First-principles data

tetragonal strontium titanate (101) (space group #140), top layer half a plane of SrO₃, then Ti, SrO₃ and Ti, from the bulk band edges; HSE; conduction band minimum below the vacuum level 3.52 eV [experimental value: SrTiO3 (perovskite, Pm-3m): electron affinity = 4.1 eV]
Ag₂Ga₂TeSe₃ (201̄) (space group #5), top layer Se, then Ga, from the bulk band edges; HSE; conduction band minimum below the vacuum level 4.49 eV
LiNb3O8 (space group P21/c), (10-1) surface, ending in 4 O over Nb, from the bulk band edges; HSE; conduction band minimum below the vacuum level 4.46 eV
cesium potassium titanium fluoride Cs₂KTiF₆ (space group #71), (001) facet, top layer KTiF₄, then F, from the bulk band edges; HSE; conduction band minimum below the vacuum level 0.56 eV